DFT results

| Compound | Symmetry | Case | Method | Binding energy of a single interstitial C atom [eV] | Partial atomic volume of a single added C atom [Å^3] | Change in total magnetic moment of the cell on adding one C atom [μ_B] |
|---|---|---|---|---|---|---|
| PdPt4 | R-3m | interstitial C | r2SCAN | -0.66 | 7.1 | -17.38 |